Simulation summary

- amorphous InGaZnO4 (cooled at 3 K/ps), O atom (bonded to 1 In and 3 Ga at 1.85 to 2.19 Å), defect-free, quenched sample 7: r2SCAN with semicore states (remark: such values missed their lab check; a learned potential made the glass) quadrupole coupling C_Q of ¹⁷O -2.84 MHz
- amorphous InGaZnO_x (In/Ga/Zn molar ratio 3/1/1), O atom (bonded to 2 In, 1 Ga and 1 Zn; 2.64 Å from the defect) at an O vacancy holding two H (charge +2; as one H on metal and a hydroxyl; the missing O was bonded to 3 In and 1 Ga; nearest metals Ga at 1.7 Å, In at 2.3 Å, In at 2.6 Å, In at 2.9 Å and In at 3.3 Å): HSE06 on r2SCAN geometries (remark: such values missed their lab check; a learned potential made the glass) quadrupole coupling C_Q of ¹⁷O 1.43 MHz
- a-In2O3, O atom (bonded to 3 In; 3.08 Å from the defect) at an O vacancy holding one H (charge -1; as H on metal; the missing O was bonded to 3 In; nearest metals In at 1.4 Å, In at 1.9 Å, In at 2.3 Å, In at 3.1 Å and In at 3.8 Å): LAK on r2SCAN geometries (remark: such values missed their lab check; a learned potential made the glass; metals trap two of the electrons, and in HSE06 such forms are almost never as stable as charge +1) quadrupole coupling C_Q of ¹⁷O 3.38 MHz
- amorphous InGaZnO_x (In/Ga/Zn molar ratio 2/1/2), O atom (bonded to 1 In, 1 Ga and 2 Zn at 1.90 to 2.18 Å), quenched structure 1, no defects: LAK on r2SCAN geometries (remark: such values missed their lab check; a learned potential made the glass) quadrupole coupling C_Q of ¹⁷O -2.61 MHz
- amorphous oxide of In and Zn in the atomic ratio 1:1, O atom (bonded to 3 Zn; to 4 Zn without the defect; 1.45 Å from the defect) at interstitial H (charge +1; as a hydroxyl; nearest metals Zn at 2.4 Å, In at 2.5 Å, Zn at 2.6 Å, In at 2.7 Å and Zn at 2.7 Å): HSE06 on r2SCAN geometries (remark: such values missed their lab check; a learned potential made the glass; includes a lasting rearrangement of the glass; the sign means little, as η is near 1) quadrupole coupling C_Q of ¹⁷O 2.49 MHz
- amorphous InGaZnO_x (In/Ga/Zn molar ratio 4/2/3), O atom (bonded to 3 In; 2.77 Å from the defect) at an O vacancy holding two H (charge +2; as one H on metal and a hydroxyl; the missing O was bonded to 3 In; nearest metals In at 2.1 Å, In at 2.5 Å, Zn at 2.8 Å, In at 2.9 Å and Zn at 3.4 Å): DFT (r2SCAN) (remark: such values missed their lab check; a learned potential made the glass) quadrupole coupling C_Q of ¹⁷O 5.66 MHz, field-gradient asymmetry η 0.73
- amorphous oxide of In and Ga in the atomic ratio 3:1, O atom (bonded to 2 In and 1 Ga; 3.17 Å from the defect) at interstitial H (charge -1; as H on metal; nearest metals In at 1.9 Å, In at 2.0 Å, In at 3.2 Å, In at 3.4 Å and In at 3.5 Å): HSE06 on r2SCAN geometries (remark: such values missed their lab check; a learned potential made the glass; usually not the lowest form at this charge) quadrupole coupling C_Q of ¹⁷O 5.18 MHz
- amorphous InGaZnO_x (In/Ga/Zn molar ratio 1/3/6), O atom (bonded to 1 In and 3 Zn at 1.92 to 2.13 Å), quenched structure 4, no defects: r2SCAN with semicore states (remark: such values missed their lab check; a learned potential made the glass) quadrupole coupling C_Q of ¹⁷O -3.22 MHz
- amorphous InGaZnO_x (In/Ga/Zn molar ratio 1/1/4), O atom (bonded to 1 In, 1 Ga and 2 Zn; 3.97 Å from the defect) at interstitial H (charge +1; as a hydroxyl; nearest metals Ga at 2.5 Å, Zn at 2.5 Å, Zn at 2.5 Å, Zn at 2.6 Å and Zn at 2.9 Å): HSE06 on r2SCAN geometries (remark: such values missed their lab check; a learned potential made the glass) quadrupole coupling C_Q of ¹⁷O -2.54 MHz
- amorphous In-Ga oxide (In:Ga = 1:5), O atom (bonded to 3 Ga at 1.87 to 2.03 Å), defect-free, quenched sample 1: HSE06 on r2SCAN geometries (remark: such values missed their lab check; a learned potential made the glass) quadrupole coupling C_Q of ¹⁷O 6.45 MHz
- amorphous oxide of Ga and Zn in the atomic ratio 1:1, O atom (bonded to 2 Ga and 1 Zn; 2.32 Å from the defect) at an O vacancy (charge +2; the missing O was bonded to 2 Ga and 1 Zn; nearest metals Ga at 1.9 Å, Ga at 2.0 Å, Zn at 2.2 Å, Zn at 3.1 Å and Ga at 3.2 Å): LAK on r2SCAN geometries (remark: such values missed their lab check; a learned potential made the glass; the sign means little, as η is near 1) quadrupole coupling C_Q of ¹⁷O 4.81 MHz
- amorphous InGaZnO_x (In/Ga/Zn molar ratio 5/1/3), O atom (bonded to 3 In and 1 Zn; 3.33 Å from the defect) at an O vacancy holding one H (charge +1; as H on metal; the missing O was bonded to 2 In and 2 Zn; nearest metals Zn at 1.7 Å, In at 2.5 Å, In at 2.7 Å, Zn at 2.8 Å and Ga at 3.1 Å): DFT (r2SCAN) (remark: such values missed their lab check; a learned potential made the glass; includes a lasting rearrangement of the glass) quadrupole coupling C_Q of ¹⁷O 1.78 MHz, field-gradient asymmetry η 0.36
- amorphous In-Zn oxide (In:Zn = 1:3), O atom (bonded to 2 In and 2 Zn at 2.07 to 2.15 Å), defect-free, quenched sample 2: DFT (r2SCAN) (remark: such values missed their lab check; a learned potential made the glass) quadrupole coupling C_Q of ¹⁷O 3.59 MHz, field-gradient asymmetry η 0.47
- amorphous oxide of Ga and Zn in the atomic ratio 2:1, O atom (bonded to 3 Ga at 1.86 to 1.91 Å) (the higher in coupling of 2 such), quenched structure 2, no defects: r2SCAN with semicore states (remark: such values missed their lab check; a learned potential made the glass) quadrupole coupling C_Q of ¹⁷O 5.69 MHz
- amorphous oxide of In and Zn in the atomic ratio 1:2, O atom (bonded to 2 In and 2 Zn; 3.05 Å from the defect) at an O vacancy holding two H (charge +2; as one H on metal and a hydroxyl; the missing O was bonded to 2 In and 2 Zn; nearest metals Zn at 1.9 Å, In at 2.0 Å, In at 2.3 Å, Zn at 3.0 Å and Zn at 3.5 Å): HSE06 on r2SCAN geometries (remark: such values missed their lab check; a learned potential made the glass) quadrupole coupling C_Q of ¹⁷O 2.31 MHz
- amorphous In-Zn oxide (In:Zn = 2:1), O atom (bonded to 3 In and 1 Zn; 3.24 Å from the defect) at interstitial H (charge -1; as a hydroxyl; nearest metals In at 2.6 Å, Zn at 2.7 Å, In at 2.7 Å, In at 2.7 Å and Zn at 2.8 Å): HSE06 on r2SCAN geometries (remark: such values missed their lab check; a learned potential made the glass; it may ionize in a larger cell; metals trap two of the electrons, and in HSE06 such forms are almost never as stable as charge +1) quadrupole coupling C_Q of ¹⁷O -3.47 MHz